First-principles data

Formula, Space group, Case, experiment, Functional, Static k value
NaLiCdO2, P3m1, +3% biaxial strain in the (11-20) plane, -, r2SCAN meta-GGA, 10.6
chalcopyrite InLiTe2, -, +2.4% biaxial strain in the (110) plane, "unstrained InLiTe2 (tetragonal, I-42d): static permittivity 7.9", r2SCAN+D3(BJ), 9.2